{"compound": "orthorhombic Sc3Mg4Al", "space_group": "Immm", "method": "r²SCAN", "volume [Å³ per atom]": 21.9}
{"compound": "monoclinic LaNi3PdGa", "space_group": "P2/m", "system": "(11-2) facet, without spin polarization", "method": "r²SCAN", "work function [eV]": 3.89}
{"compound": "CsTaSBr4", "space_group": "C2", "method": "HSE06+D3", "volume [Å³ per atom]": 31.1}
{"compound": "BiScTe3", "space_group": "R3m", "method": "r2SCAN+rVV10", "net moment [μB per atom]": 0.00}
{"compound": "monoclinic Ba3LaO4", "space_group": "C2/m", "system": "neutral missing O atom, μ_O at the O-rich limit", "method": "r²SCAN", "defect formation energy [eV]": 6.74}
{"compound": "kotulskite (PdTe)", "space_group": "P63/mmc", "system": "(20-21) surface", "method": "r²SCAN", "surface energy [J/m²]": 0.47}
{"compound": "tetragonal MoSi", "space_group": "P4/nmm", "system": "Mg at infinite dilution", "method": "r²SCAN", "heat of solution of Mg [eV]": 1.27, "heat of solution of Mg at saturation [eV]": 1.30, "change of volume by one atom of Mg [Å³]": 4.6}
{"compound": "orthorhombic TaNb", "space_group": "Cmmm", "method": "r2SCAN+rVV10", "shear modulus [GPa]": 50, "Young's modulus [GPa]": 138}
{"compound": "monoclinic Zr2Nb2C3", "space_group": "C2/m", "method": "r²SCAN", "elongation of the equilibrium shape": 1.02, "flatness of the equilibrium shape": 1.052, "share of the equilibrium shape on its main form of face [%]": 58, "mean surface energy of the equilibrium shape [J/m²]": 2.14, "formation energy of a 5 nm particle [eV per atom]": -0.576, "sphericity of the equilibrium shape": 0.85}
{"compound": "orthorhombic LaBO3", "method": "r²SCAN", "net moment [μB per atom]": 0.00}
{"compound": "orthorhombic K2Pd3S4", "space_group": "Fddd", "method": "HSE", "calculated band gap [eV]": 2.20}
{"compound": "monoclinic Cu2GeTe2S", "space_group": "Cc", "method": "r2SCAN+rVV10", "volume [Å³ per atom]": 23.4}
{"compound": "monoclinic Er2Pd5Au5", "space_group": "C2/m", "system": "(311) facet", "method": "RPBE", "work function [eV]": 4.29}
{"compound": "tetragonal SrLa2Te4", "space_group": "I-42d", "method": "r2SCAN+rVV10", "calculated least direct gap [eV]": 1.61}
{"compound": "trigonal Sr8Pt7HfTe8O48", "space_group": "P312", "method": "r2SCANh", "net moment [μB per atom]": 0.00}
{"compound": "monoclinic LiPbI3", "space_group": "P21/m", "method": "r²SCAN", "calculated least direct gap [eV]": 3.12}
{"compound": "tetragonal Re2Al", "space_group": "I4/mmm", "system": "(105) facet", "method": "r²SCAN", "work function [eV]": 4.57}
{"compound": "monoclinic Be2Sn2AsP3", "space_group": "C2", "method": "HSEsol", "energy of formation [eV per atom]": -0.28}
{"compound": "tetragonal LaCu6Si2", "space_group": "P4/mmm", "method": "r²SCAN", "energy of formation [eV per atom]": -0.29}
{"compound": "orthorhombic Ni2Si", "system": "(210) facet", "method": "r²SCAN", "remark": "on (210), C next to Ni, O to Ni and Si", "energy of CO2's fragments side by side in r2SCAN [eV]": -1.03}
{"compound": "orthorhombic YMoC2", "space_group": "Pnma", "system": "(101) facet", "method": "RPBE", "adsorption energy of H by RPBE [eV]": -0.99, "adsorption energy of N by RPBE [eV]": -0.74, "adsorption energy of H less that of N by RPBE [eV]": -0.25}
{"compound": "rock-salt LaS", "space_group": "Fm-3m", "method": "r²SCAN", "density [g/cm³]": 5.56, "energy above competing phases [meV/atom]": -132, "cohesive energy [eV/atom]": 5.88, "states at Fermi level [per eV per atom]": 0.59, "experiment": "density = 5.75 g/cm³ (293 K), cohesive energy = 281.16 kcal/mol"}
{"compound": "orthorhombic Zn2GeO4", "space_group": "Pnma", "system": "(310) facet", "method": "r²SCAN", "surface energy [J/m²]": 0.85}
{"compound": "orthorhombic Fe2Ni", "space_group": "Cmcm", "system": "(111) facet", "method": "r²SCAN", "surface energy [J/m²]": 2.46}
{"compound": "orthorhombic Mg5ZnN4", "space_group": "Pmmn", "method": "r²SCAN", "net moment [μB per atom]": 0.00}
{"compound": "B20 NiSi", "space_group": "P213", "system": "interstitial Fe atom", "method": "r²SCAN", "remark": "for that concentration alone, with the framework broken", "binding energy of one added Fe atom [eV]": -1.67}
{"compound": "orthorhombic Sr2MoO5", "space_group": "Pnma", "method": "r2SCAN+rVV10", "density [g/cm³]": 5.45, "energy above competing phases [meV/atom]": 2, "cohesive energy [eV/atom]": 5.90}
{"compound": "orthorhombic NbIrSi", "space_group": "Pnma", "system": "(210) facet", "method": "r²SCAN", "remark": "on (210), O next to Nb, H to Ir and Nb", "barrier to splitting adsorbed H2O in r2SCAN [eV]": 0.53, "transition-state energy for splitting H2O in r2SCAN [eV]": -0.561}
{"compound": "hexagonal GdPd2Al3", "space_group": "P6/mmm", "method": "r²SCAN", "remark": "the magnetic order is undecided", "largest atomic moment [μB]": 7.11, "magnetisation [T]": 0.00, "size of the spin polarisation at Fermi level [%]": 0.00, "lead of parallel spins over the best other order [meV per magnetic atom]": -4}
{"compound": "rhombohedral AcBi16Sc15O48", "space_group": "R3", "method": "r2SCANh", "calculated band gap with spin-orbit coupling [eV]": 3.57, "density [g/cm³]": 7.38, "energy above competing phases [meV/atom]": 56}
{"compound": "triclinic CuAu2AsO4", "space_group": "P1", "system": "(010) facet", "method": "r²SCAN", "surface energy [J/m²]": 0.42}
{"compound": "Zr2CoAl3", "space_group": "R-3m", "method": "r²SCAN", "bulk modulus [GPa]": 125}